1. VCl$_3$ in C2/m, monoclinic, isolated sheet, 2-layer-thick film: rVV10 mean distance to the nearest neighbour 2.388 Å, height between the outermost atoms 8.660 Å, mean spacing of the layers 5.788 Å
2. Sc$_3$ZnAl$_2$ in P4/mmm, tetragonal, (101) slab, t$_{film}$ = 12.5 Å: r2SCAN mean distance to the nearest neighbour 2.869 Å, distance between the film's outermost nuclei 11.29 Å, shortest distance between two atoms 2.822 Å
3. Bi3Sb3S2Te7 in P1, sheet, 2 layers: HSE06+D3 mean distance to the nearest neighbour 2.822 Å, height between the outermost atoms 17.93 Å, mean spacing of the layers 10.36 Å
4. Zr$_2$NbIn in P4/mmm, tetragonal, (110) slab, t$_{film}$ = 12.4 Å: r2SCAN mean distance to the nearest neighbour 2.940 Å, distance between the film's outermost nuclei 10.24 Å, shortest distance between two atoms 2.836 Å
5. CsCaInBr$_6$ in P312, trigonal, (11$\bar{2}$0) slab, t$_{film}$ = 14.4 Å: HSE06 mean distance to the nearest neighbour 2.778 Å, distance between the film's outermost nuclei 14.39 Å, shortest distance between two atoms 2.499 Å
6. NbCuAl in I4mm, (110) surface, 16.2 Å film: r2SCAN mean distance to the nearest neighbour 2.561 Å, distance between the film's outermost nuclei 14.44 Å, shortest distance between two atoms 2.432 Å
7. B$_2$S$_2$O$_9$ in C2, monoclinic, isolated sheet, 1 layer thick: HSE06+D3 mean distance to the nearest neighbour 1.434 Å, height between the outermost atoms 7.157 Å, lattice constant a 4.188 Å, lattice constant b 7.748 Å
8. AgGa4Al3 in C2/m, (010) surface, 4.3 Å film: r2SCAN mean distance to the nearest neighbour 2.673 Å, distance between the film's outermost nuclei 2.885 Å, shortest distance between two atoms 2.597 Å
9. Sr$_3$YZn$_4$ in P4/mmm, tetragonal, (110) slab, t$_{film}$ = 5.3 Å: r2SCAN mean distance to the nearest neighbour 2.966 Å, distance between the film's outermost nuclei 4.364 Å, shortest distance between two atoms 2.649 Å
10. CrRu3 in P-6m2, (11-20) surface, 8.0 Å film: r2SCAN mean distance to the nearest neighbour 2.460 Å, distance between the film's outermost nuclei 6.572 Å, shortest distance between two atoms 2.321 Å
11. TiCo$_3$, slab cut parallel to the (0001) plane, ~8 Å thick, outermost Ti replaced by Pt: PBEsol (remark: doubtful) mean distance to the nearest neighbour 2.457 Å, height between the outermost atoms 6.086 Å, distance from a replaced site to the nearest atom of the rest of the film 2.497 Å
12. CaLaSi$_2$ in Cmcm, orthorhombic, (001) slab, t$_{film}$ = 9.8 Å: r2SCAN mean distance to the nearest neighbour 2.731 Å, distance between the film's outermost nuclei 8.764 Å, shortest distance between two atoms 2.370 Å
13. La2Sb in P4/nmm, (101) surface, 12.3 Å film: r2SCAN mean distance to the nearest neighbour 3.292 Å, distance between the film's outermost nuclei 10.60 Å, shortest distance between two atoms 3.167 Å
14. MgPd$_3$P, slab cut parallel to the (010) plane, ca. 8 Å thick, in the ordered crystal's own setting, outermost Mg sites occupied by Hg: PBEsol mean distance to the nearest neighbour 2.361 Å, height between the outermost atoms 6.109 Å, distance from a replaced site to the nearest atom of the rest of the film 2.756 Å
15. YScAsTe in R3m, rhombohedral, (11$\bar{2}$0) slab, t$_{film}$ = 8.0 Å: r2SCAN mean distance to the nearest neighbour 2.706 Å, distance between the film's outermost nuclei 6.556 Å, shortest distance between two atoms 2.541 Å
16. Mg$_4$La$_2$PtAg in Amm2, orthorhombic, (010) slab, t$_{film}$ = 8.8 Å: r2SCAN mean distance to the nearest neighbour 2.790 Å, distance between the film's outermost nuclei 6.718 Å, shortest distance between two atoms 2.669 Å
17. LaPtAuAl2 in P4/nmm, (100) surface, 6.6 Å film: r2SCAN mean distance to the nearest neighbour 2.659 Å, distance between the film's outermost nuclei 4.625 Å, shortest distance between two atoms 2.459 Å
18. CuSe$_2$, slab cut parallel to the (10$\bar{1}$0) plane, ~10 Å thick, outermost Se replaced by S: PBEsol mean distance to the nearest neighbour 2.301 Å, height between the outermost atoms 8.106 Å, distance from a replaced site to the nearest atom of the rest of the film 2.286 Å
19. AuAg$_2$In in I4/mmm, tetragonal, (100) slab, t$_{film}$ = 6.1 Å: r2SCAN mean distance to the nearest neighbour 2.894 Å, distance between the film's outermost nuclei 4.382 Å, shortest distance between two atoms 2.815 Å
20. FeCo$_6$Ni$_2$, slab cut parallel to the (001) plane, ca. 10 Å thick, in the ordered crystal's own setting, outermost Co sites occupied by Pd: PBEsol mean distance to the nearest neighbour 2.420 Å, height between the outermost atoms 9.195 Å, distance from a replaced site to the nearest atom of the rest of the film 2.404 Å
21. Sc$_4$SnC$_2$Se in P$\bar{6}$m2, hexagonal, (11$\bar{2}$0) slab, t$_{film}$ = 8.5 Å: r2SCAN mean distance to the nearest neighbour 2.358 Å, distance between the film's outermost nuclei 8.078 Å, shortest distance between two atoms 2.129 Å
22. U2Co2Sn in P4/mbm, (100) surface, 7.2 Å film: PBEsol mean distance to the nearest neighbour 2.490 Å, distance between the film's outermost nuclei 5.590 Å, shortest distance between two atoms 2.412 Å
23. FeNi2 in I4/mmm, (110) surface, 7.0 Å film: PBEsol mean distance to the nearest neighbour 2.422 Å, distance between the film's outermost nuclei 5.268 Å, shortest distance between two atoms 2.415 Å
24. Ti$_2$MnIn in P4/mmm, tetragonal, (110) slab, t$_{film}$ = 8.5 Å: r2SCAN mean distance to the nearest neighbour 2.577 Å, distance between the film's outermost nuclei 7.022 Å, shortest distance between two atoms 2.350 Å